DFT results

According to r2SCAN, V$_2$CuC [R$\bar{3}$m] (at the lattice parameters of V$_2$RhC) has an average distance from each atom to its closest neighbor of 2.164 Å and a mean distance d$_{avg}$ of the 12 nearest atoms from the Cu site of 2.765 Å.

At the r2SCAN level, elemental silicon-III (-2.4% biaxial (001) strain at constant perpendicular cell length) (remark: doubtful: the k-mesh, or the interpolation on it, may be too coarse) shows an average distance from each atom to its closest neighbor of 2.307 Å, a min. Si–1NN distance of 2.307 Å and a largest Si–ligand distance in the first coordination shell of 2.359 Å.

According to r2SCAN, TiMo2GaC2 [P63/mmc] (on the lattice of TiMo2AlC2) has an average distance from each atom to its closest neighbor of 2.232 Å and a mean distance d$_{avg}$ of the 12 nearest atoms from the Ga site of 2.880 Å.

According to r2SCAN, Fe3Cu4Ga [P4/mmm] (on the lattice of Fe3Co4Ga) has an average distance from each atom to its closest neighbor of 2.455 Å and a mean distance d$_{avg}$ of the 14 nearest atoms from the Cu site of 2.624 Å.

At the r2SCAN level, VTa$_2$NbC$_4$ [P4/mmm] (at the lattice parameters of TiTa$_2$NbC$_4$) shows an average distance from each atom to its closest neighbor of 2.162 Å and a mean distance d$_{avg}$ of the 6 nearest atoms from the V site of 2.197 Å.

At the HSE06+D3 level, TiSe$_2$I$_2$ [C2/m] (at the lattice parameters of ZrSe$_2$I$_2$) shows an average distance from each atom to its closest neighbor of 2.588 Å and a mean distance d$_{avg}$ of the 8 nearest atoms from the Ti site of 2.789 Å.

According to r2SCAN, tungsten diarsenide [C2/m] (+2.4% biaxial (010) strain at constant perpendicular cell length) has an average distance from each atom to its closest neighbor of 2.587 Å, a min. As–1NN distance of 2.510 Å and a largest As–ligand distance in the first coordination shell of 3.019 Å.

According to PBEsol, NaTlCdSe$_2$ [C2/m] (at the lattice parameters of NaTlCdTe$_2$) has an average distance from each atom to its closest neighbor of 2.848 Å and a mean radius of the first coordination shell around the selenium site of 3.110 Å.